DFT results

Within rev-vdW-DF2, the band of the O-H stretch of hydrogen-bonded OH bonded to Si (one mode per cell) at the reacting site after the step O-SiMe3* + MgCp2 → O-Mg(C5H5)* + Si(C5H5)Me3 (earlier: SiMe3(NMe2) binds at O-H and loses NMe2 as HNMe2) on OH-terminated α-cristobalite SiO₂(101) with 4.9 single Si-OH groups per nm² (cell covering 1.6 square nanometres) (remark: not checked against measurements; the product may have lower forms) is found to have an infrared intensity (per cell, field normal to the surface) of 3.7 km/mol.
A lithium interstitial adjacent to substitutional lanthanum on the hafnium site in monoclinic HfO₂ (lowest formation energy configuration for each q) was studied in DD-r2SCAN (remark: not checked against measurements), where its relaxation volume (charge 0) equals 18.8 Å³, its slope of the formation energy with tensile biaxial strain in the (001) plane (charge 0) equals -294 meV/% and its slope of the formation energy with tensile strain under uniaxial stress along [100] (charge 0) equals -130 meV/%.